- ScSnSbTe4 in R3m: DD-PBE0 calculated minimum vertical band gap 0.591 eV
- CaF2 in P42/mnm: HSE06@PBE calculated minimum vertical band gap 9.095 eV; vs expt.: CaF2 (fluorite, Fm-3m): smallest direct gap 11.7 eV (single crystal, Γ15-Γ1 interband transition, above exciton peak, reflection spectra)